β-trigermanium tetranitride by HSE06 hybrid DFT → computed largest gap near EF 3.741 eV, computed HOMO-LUMO gap 3.741 eV